First-principles data

| formula | symmetry | system | functional | remark | result |
|---|---|---|---|---|---|
| 4H-SiC | - | complex of Si-site P and a Si vacancy (P<sub>Si</sub>–V<sub>Si</sub>), hk configuration on Si sites, total magnetic moment 1 μ_B for q = -2 and 0 μ_B for q = -3 | HSE06 + one-dimensional multiphonon theory | the carrier changes its orbital on the way; such values missed their lab check badly, and real capture can be far faster | electron trapping cross-section at 300 K, direct multiphonon mechanism, trap charge -2 before capture 1.8e-20 cm²; electron trapping cross-section at 150 K, direct multiphonon mechanism, trap charge -2 before capture 1.7e-21 cm²; electron trapping cross-section at 450 K, direct multiphonon mechanism, trap charge -2 before capture 5e-20 cm²; C<sub>n</sub> (300 K, direct multiphonon capture, defect charge q = -2 before capture) 3.5e-13 cm³/s; activation energy of the electron capture cross-section near 300 K, charge state -2 0.07 eV |
| α-Al<sub>2</sub>O<sub>3</sub> | - | Pt interstitial defect (Pt<sub>i</sub>), total spin moment of 1 μB in the -1 charge state and 0 μB in the -2 charge state, with a metastable structure in the -2 charge state | DD-r2SCAN + one-dimensional multiphonon theory with HSE06 coupling | one charge is never the lowest (negative U); depends on where the coupling is taken; such values missed their lab check badly, and real capture can be far faster | electron trapping cross-section at 300 K, direct multiphonon mechanism, trap charge -1 before capture 5e-19 cm² |
| GaN | - | complex of Ga-site Fe and a F interstitial defect (Fe<sub>Ga</sub>–F<sub>i</sub>), N↑ − N↓ equivalent to 4 μB at q = 0 and 5 μB at q = -1 | DD-r2SCAN + one-dimensional multiphonon theory with HSE06 coupling | the same atoms are lower as another defect; other routes probably dominate; such values missed their lab check badly, and real capture can be far faster | electron trapping cross-section at 300 K, direct multiphonon mechanism, trap charge 0 before capture 2.6e-24 cm² |
| β-Ga2O3 | C2/m | vanadium (V, which isn't a vacancy) on Ga's site, on the Ga site with 4 O neighbours at a mean 1.84 Å, net spin 0 μB at charge +2 and 1 μB at charge +1, in a metastable form at charge +1 | DD-r2SCAN + one-dimensional multiphonon theory with HSE06 coupling | other routes probably dominate; such values missed their lab check badly, and real capture can be far faster | electron trapping cross-section at 300 K, direct multiphonon mechanism, trap charge +2 before capture 7.9e-20 cm² |
| HfZrO4 | Pc | La on Hf's site, net spin 3 μB at charge +2 and 2 μB at charge +1 | DD-r2SCAN + one-dimensional multiphonon theory with HSE06 coupling | the same atoms are lower as another defect; the spin is unsure; the host also self-traps holes; from an extrapolated curve; such values missed their lab check badly, and real capture can be far faster | hole capture cross section by direct multiphonon emission at 300 K for the defect in charge state +1 1.9e-16 cm² |
| m-HfO<sub>2</sub> | - | complex of Hf-site In and Hf-site Lu (In<sub>Hf</sub>–Lu<sub>Hf</sub>), total spin moment of 1 μB in the -1 charge state and 0 μB in the -2 charge state, with a metastable structure in the -2 charge state | HISS + one-dimensional multiphonon theory with HSE06 coupling | one charge is never the lowest (negative U); the pair isn't bound at some charges; the host also self-traps holes; from an extrapolated curve; near or past the s-wave limit, so it only shows fast capture; such values missed their lab check badly, and real capture can be far faster | hole capture cross section by direct multiphonon emission at 300 K for the defect in charge state -2 2.7e-12 cm² |
| monoclinic ZrO<sub>2</sub> | P2<sub>1</sub>/c | O-site N (N<sub>O</sub>), 3-fold Zr-coordinated O site, mean distance 2.09 Å, total magnetic moment 1 μB for q = +2 and 0 μB for q = +1, metastable configuration for q = +1 | HISS + one-dimensional multiphonon theory with HSE06 coupling | it has rearranged away from the named sites; one charge is never the lowest (negative U); other routes probably dominate; depends on where the coupling is taken; such values missed their lab check badly, and real capture can be far faster | electron trapping cross-section at 300 K, direct multiphonon mechanism, trap charge +2 before capture 9.7e-23 cm² |
| AlAs | - | As vacancy (V<sub>As</sub>), N↑ − N↓ equivalent to 0 μB at q = +3 and 1 μB at q = +2 | DD-r2SCAN + one-dimensional multiphonon theory with HSE06 coupling | one charge is never the lowest (negative U); other routes probably dominate; such values missed their lab check badly, and real capture can be far faster | hole capture cross section by direct multiphonon emission at 300 K for the defect in charge state +2 8.3e-22 cm² |
| cubic In<sub>2</sub>O<sub>3</sub> | - | In-site Rh (Rh<sub>In</sub>), indium site having 6 oxygen neighbours, mean distance 2.18 Å, excess of spin-up over spin-down worth 1 μB at charge +1 and 0 μB at charge 0 | DD-r2SCAN + one-dimensional multiphonon theory with HSE06 coupling | other routes probably dominate; such values missed their lab check badly, and real capture can be far faster | electron trapping cross-section at 300 K, direct multiphonon mechanism, trap charge +1 before capture 1.3e-18 cm² |
| AlN | - | complex of Al-site Ge and a N vacancy (Ge<sub>Al</sub>–V<sub>N</sub>), total spin moment of 1 μB in the -1 charge state and 0 μB in the -2 charge state, with a metastable structure in the -1 charge state | DD-r2SCAN + one-dimensional multiphonon theory with HSE06 coupling | one charge is never the lowest (negative U); a lower electronic state was found; other routes probably dominate; depends on where the coupling is taken; such values missed their lab check badly, and real capture can be far faster | electron trapping cross-section at 300 K, direct multiphonon mechanism, trap charge -1 before capture 6.3e-22 cm² |
| rutile TiO<sub>2</sub> | P4<sub>2</sub>/mnm | Ti-site Mg (Mg<sub>Ti</sub>), N↑ − N↓ equivalent to 1 μB at q = -1 and 0 μB at q = -2 | DD-r2SCAN + one-dimensional multiphonon theory with HSE06 coupling | one charge is never the lowest (negative U); depends on the cell's size; the host also self-traps holes; from an extrapolated curve; other routes probably dominate; such values missed their lab check badly, and real capture can be far faster | hole capture cross section by direct multiphonon emission at 300 K for the defect in charge state -2 3.6e-16 cm² |
| tetragonal SrTiO<sub>3</sub> | I4/mcm | Ti-site Cr (Cr<sub>Ti</sub>), N↑ − N↓ equivalent to 2 μB at q = 0 and 3 μB at q = -1 | DD-r2SCAN + one-dimensional multiphonon theory with HSE06 coupling | the carrier changes its orbital on the way; depends on the cell's size; may include a distortion of the host itself; such values missed their lab check badly, and real capture can be far faster | electron trapping cross-section at 300 K, direct multiphonon mechanism, trap charge 0 before capture 1.9e-18 cm² |
| Si | - | complex of a substitutional Au atom and a substitutional Bi atom (Au<sub>Si</sub>–Bi<sub>Si</sub>), N↑ − N↓ equivalent to 0 μB at q = 0 and 1 μB at q = -1 | DD-r2SCAN + one-dimensional multiphonon theory with HSE06 coupling | the spin is unsure; other routes probably dominate; such values missed their lab check badly, and real capture can be far faster | electron trapping cross-section at 300 K, direct multiphonon mechanism, trap charge 0 before capture 6.6e-20 cm² |
| MgO | - | Mg-site Tc (Tc<sub>Mg</sub>), N↑ − N↓ equivalent to 2 μB at q = +3 and 3 μB at q = +2 | DD-r2SCAN + one-dimensional multiphonon theory with HSE06 coupling | other routes probably dominate; the repulsion is overstated; such values missed their lab check badly, and real capture can be far faster | hole capture cross section by direct multiphonon emission at 300 K for the defect in charge state +2 1.1e-24 cm² |
| zinc-blende SiGe | - | Si-site Zn (Zn<sub>Si</sub>), ordered alloy, total magnetic moment 1 μB for q = -1 and 0 μB for q = -2 | HSE06 + one-dimensional multiphonon theory | other routes probably dominate; such values missed their lab check badly, and real capture can be far faster | electron trapping cross-section at 300 K, direct multiphonon mechanism, trap charge -1 before capture 2.7e-22 cm²; electron trapping cross-section at 450 K, direct multiphonon mechanism, trap charge -1 before capture 1.1e-20 cm²; C<sub>n</sub> (300 K, direct multiphonon capture, defect charge q = -1 before capture) 5.5e-15 cm³/s; activation energy of the electron capture cross-section near 300 K, charge state -1 0.26 eV |
| GaAs | - | complex of As-site S and a H interstitial defect (S<sub>As</sub>–H<sub>i</sub>), total spin moment of 0 μB in the +2 charge state and 1 μB in the +1 charge state, with a metastable structure in the +1 charge state | HISS + one-dimensional multiphonon theory with HSE06 coupling | one charge is never the lowest (negative U); the pair isn't bound at some charges; such values missed their lab check badly, and real capture can be far faster | hole capture cross section by direct multiphonon emission at 300 K for the defect in charge state +1 2.1e-19 cm² |
| low quartz (SiO<sub>2</sub>) | - | complex of Si-site As and O-site C (As<sub>Si</sub>–C<sub>O</sub>), total spin moment of 0 μB in the -1 charge state and 1 μB in the -2 charge state, with a metastable structure in the -1 charge state | HSE06 + one-dimensional multiphonon theory | it has rearranged away from the named sites; one charge is never the lowest (negative U); the pair isn't bound at some charges; the carrier changes its orbital on the way; from an extrapolated curve; the repulsion is overstated; such values missed their lab check badly, and real capture can be far faster | electron trapping cross-section at 300 K, direct multiphonon mechanism, trap charge -1 before capture 2e-24 cm²; electron trapping cross-section at 450 K, direct multiphonon mechanism, trap charge -1 before capture 3.7e-22 cm²; C<sub>n</sub> (300 K, direct multiphonon capture, defect charge q = -1 before capture) 3.3e-17 cm³/s |
| A-type La<sub>2</sub>O<sub>3</sub> | - | La-site Sn (Sn<sub>La</sub>), N↑ − N↓ equivalent to 1 μB at q = -2 and 0 μB at q = -3 | r2SCAN + one-dimensional multiphonon theory with HSE06 coupling | one charge is never the lowest (negative U); the same atoms are lower as another defect; such values missed their lab check badly, and real capture can be far faster | electron trapping cross-section at 300 K, direct multiphonon mechanism, trap charge -2 before capture 1.3e-17 cm² |
| hexagonal GeO<sub>2</sub> | - | Ge-site Mg (Mg<sub>Ge</sub>), total spin moment of 0 μB in the 0 charge state and 1 μB in the -1 charge state, with a metastable structure in the -1 charge state | r2SCAN + one-dimensional multiphonon theory with HSE06 coupling | it has rearranged away from the named sites; one vibration describes it poorly; other routes probably dominate; such values missed their lab check badly, and real capture can be far faster | hole capture cross section by direct multiphonon emission at 300 K for the defect in charge state -1 6.7e-23 cm² |
| cassiterite (SnO<sub>2</sub>) | - | Sn-site Cd (Cd<sub>Sn</sub>), total spin moment of 3 μB in the +1 charge state and 2 μB in the 0 charge state, with a metastable structure in the 0 charge state | HSE06 + one-dimensional multiphonon theory | from an extrapolated curve; other routes probably dominate; such values missed their lab check badly, and real capture can be far faster | electron trapping cross-section at 300 K, direct multiphonon mechanism, trap charge +1 before capture 9.5e-24 cm²; electron trapping cross-section at 150 K, direct multiphonon mechanism, trap charge +1 before capture 2.3e-24 cm²; electron trapping cross-section at 450 K, direct multiphonon mechanism, trap charge +1 before capture 7.6e-23 cm²; C<sub>n</sub> (300 K, direct multiphonon capture, defect charge q = +1 before capture) 2.3e-16 cm³/s; activation energy of the electron capture cross-section near 300 K, charge state +1 0.10 eV |
| β-Si<sub>3</sub>N<sub>4</sub> | - | complex of Si-site Mg and Si on the N site (Mg<sub>Si</sub>–Si<sub>N</sub>), 3-fold Si-coordinated N site, mean distance 1.74 Å, total magnetic moment 0 μB for q = -1 and 1 μB for q = -2, metastable configuration for q = -1 | DD-r2SCAN + one-dimensional multiphonon theory with HSE06 coupling | depends on where the coupling is taken; such values missed their lab check badly, and real capture can be far faster | electron trapping cross-section at 300 K, direct multiphonon mechanism, trap charge -1 before capture 2.7e-20 cm² |
| zinc-blende ZnS | F-43m | Zn-site Ge (Ge<sub>Zn</sub>), N↑ − N↓ equivalent to 1 μB at q = +1 and 0 μB at q = 0 | HSE06 + one-dimensional multiphonon theory | other routes probably dominate; such values missed their lab check badly, and real capture can be far faster | hole capture cross section by direct multiphonon emission at 300 K for the defect in charge state 0 1.4e-24 cm²; hole capture cross section by direct multiphonon emission at 450 K for the defect in charge state 0 5.2e-23 cm²; direct multiphonon rate coefficient for hole capture at T = 300 K into the defect with initial charge q = 0 1.6e-17 cm³/s |
| InGaZnO<sub>4</sub> | P2/m | complex of Zn-site Li and O-site N (Li<sub>Zn</sub>–N<sub>O</sub>), ordered cation arrangement, at the O site with 2 Ga and 2 Zn nearest neighbours, mean distance 2.03 Å, net magnetization 2 μB in charge state +2 and 1 μB in charge state +1, metastable structure in charge state +2 | r2SCAN + one-dimensional multiphonon theory with HSE06 coupling | one charge is never the lowest (negative U); one charge would lose its carrier to a band; from an extrapolated curve; such values missed their lab check badly, and real capture can be far faster | hole capture cross section by direct multiphonon emission at 300 K for the defect in charge state +1 8.9e-24 cm² |
| sinoite (Si<sub>2</sub>N<sub>2</sub>O) | - | Si-site Sc (Sc<sub>Si</sub>), N↑ − N↓ equivalent to 1 μB at q = 0 and 0 μB at q = -1 | r2SCAN + one-dimensional multiphonon theory with HSE06 coupling | from an extrapolated curve; near or past the s-wave limit, so it only shows fast capture; such values missed their lab check badly, and real capture can be far faster | hole capture cross section by direct multiphonon emission at 300 K for the defect in charge state -1 8.6e-13 cm² |